DFT results

| Formula | System | Functional | Remark | Activation energy from the adsorbed state [eV] | ETS − E(separated reactants) [eV] | ΔE‡_rev (referenced to an intermediate) [eV] | Overall energy barrier including desorption (largest rise from any state to a later one) [eV] |
|---|---|---|---|---|---|---|---|
| silanol-terminated SiO2(101) in the α-cristobalite structure, αOH = 4.9 OH/nm² (single silanols only) | reaction O-H* + Sb(NMe2)3 → O-Sb(NMe2)2* + HNMe2 (first ligand exchange), 1.63 nm² cell | HSE06-D3(BJ)//r2SCAN+rVV10 | r2SCAN+rVV10 missed its lab check on barriers; a barrierless path may exist | 0.20 | -0.93 | 0.23 | 0.20 |